DFT results

With PBEsol, we obtain for a rhombohedral Fe-Co-Ni compound FeCo3Ni4(11-20) slab (R3m) (film thickness 3.7 Å) a density of states within about 0.2 eV of the Fermi level of 1.485 states/eV per atom, a spin polarisation near the Fermi level of -68.81 % and a largest spin moment on one atom of 2.901 μB.
With r2SCAN+SOC, we obtain for a tetragonal Ti-Pd compound TiPd2(001) slab (I4/mmm) (film thickness 8.6 Å) a density of states within about 0.2 eV of the Fermi level of 0.900 states/eV per atom.
With r2SCAN, we obtain for the (11-20) surface plane of rhombohedral Zr2GaN (zirconium gallium nitride) (R3m) (film thickness 8.1 Å) a density of states within about 0.2 eV of the Fermi level of 0.583 states/eV per atom.
With HISS+SOC, we obtain for a (110)-oriented slab of ordered CaSnAs0.5P0.5 (approximately 12 Å thick) a density of states within about 0.2 eV of the Fermi level of 0.215 states/eV per atom.
With vdW-DF-C09, we obtain for tetragonal Ir-Cu-Al compound Ir4CuAl5 (P4/mmm) a density of states within about 0.2 eV of the Fermi level of 0.197 states/eV per atom.
With HSE06, we obtain for a tetragonal Nb-Rh-Zn compound NbRh2Zn(100) slab (I4/mmm) (film thickness 6.1 Å) a density of states within about 0.2 eV of the Fermi level of 0.773 states/eV per atom.
Calculations on a (001)-oriented slab of Rh (rhodium) (ca. 9 Å thick, outermost rhodium exchanged for platinum) with LDA yield a density of states within about 0.2 eV of the Fermi level of 1.524 states/eV per atom.
Calculations on a (10-10) film of BaSr2Au6 (about 7 Å thick ({11-20} on the underlying hexagonal axes), with Cu for the outermost Au) with HSE06 yield a density of states within about 0.2 eV of the Fermi level of 0.237 states/eV per atom.
With HISS, we obtain for a tetragonal Hf-Co-Zn compound Hf5Co4Zn(110) slab (P4/mmm) (film thickness 8.9 Å) a density of states within about 0.2 eV of the Fermi level of 0.344 states/eV per atom, a spin polarisation near the Fermi level of 42.09 % and a largest spin moment on one atom of 1.733 μB.
Calculations on a hexagonal Hf-Mn-Ga compound Hf2Mn3Ga(10-10) slab (P63/mmc) (film thickness 12.7 Å) with HSEsol yield a density of states within about 0.2 eV of the Fermi level of 0.446 states/eV per atom, a spin polarisation near the Fermi level of -15.62 % and a largest spin moment on one atom of 4.258 μB.
Calculations on a sheet of SnSbTe3 (P21/m) (2 layers) with LDA yield a density of states within about 0.2 eV of the Fermi level of 0.507 states/eV per atom.
With MGGAC, we obtain for the (110) surface of TiAuAl (I4mm) (4.1 Å film) a density of states within about 0.2 eV of the Fermi level of 1.262 states/eV per atom.
With HSE06, we obtain for the (100) surface of BaAu (Pnma) (8.3 Å film) a density of states within about 0.2 eV of the Fermi level of 0.662 states/eV per atom.
With HSE06, we obtain for Ir3Ge (I4/mcm) a density of states within about 0.2 eV of the Fermi level of 0.437 states/eV per atom.
Calculations on a tetragonal Ti-Nb-In compound Ti2NbIn(110) slab (P4/mmm) (film thickness 4.7 Å) with HSE06 yield a density of states within about 0.2 eV of the Fermi level of 0.851 states/eV per atom.
Calculations on a (100)-oriented slab of Zr-Nb compound Zr2Nb (ca. 8 Å thick, outermost niobium exchanged for tantalum) with PBEsol yield a density of states within about 0.2 eV of the Fermi level of 1.479 states/eV per atom.
Calculations on rhombohedral Ba2Pt6SiAs (R-3m) with PBEsol yield a density of states within about 0.2 eV of the Fermi level of 0.409 states/eV per atom, a shear modulus (Hill average) of 34.13 GPa, a Young's modulus (Hill average) of 93.96 GPa, an elastic constant C11 of 194.2 GPa, an elastic constant C12 of 101.3 GPa and an elastic constant C13 of 94.97 GPa.
With HSE06, we obtain for the (110) surface plane of orthorhombic MgHf3N (magnesium hafnium nitride) (Cmcm) (film thickness 12.5 Å) a density of states within about 0.2 eV of the Fermi level of 0.541 states/eV per atom.
Calculations on a tetragonal ordered Hf0.5Zr2.5Ru2(110) slab (P4/mmm) (film thickness 6.9 Å) with optB88-vdW yield a density of states within about 0.2 eV of the Fermi level of 0.927 states/eV per atom.
With HSE12s, we obtain for the (0001) surface of Pt3Sn (P63/mmc) (4.6 Å film) a density of states within about 0.2 eV of the Fermi level of 0.864 states/eV per atom.
Calculations on the (10-10) surface plane of hexagonal Sc6FeSe2 (scandium iron selenide) (P-62m) (film thickness 12.7 Å) with HISS yield a density of states within about 0.2 eV of the Fermi level of 0.477 states/eV per atom.
With optPBE-vdW, we obtain for a tetragonal Pt-Ag-Cu compound Pt4AgCu5(101) slab (P4/mmm) (film thickness 5.4 Å) a density of states within about 0.2 eV of the Fermi level of 0.859 states/eV per atom.
With r2SCAN, we obtain for an orthorhombic ordered In0.8Ga0.2Te0.8Se0.2(100) slab (Imm2) (film thickness 4.3 Å) a density of states within about 0.2 eV of the Fermi level of 0.430 states/eV per atom.
Calculations on the (100) surface plane of monoclinic Hf2Zr2Nb3N7 (hafnium zirconium niobium nitride) (C2/m) (film thickness 9.9 Å) with optB88-vdW (remark: doubtful) yield a density of states within about 0.2 eV of the Fermi level of 0.456 states/eV per atom.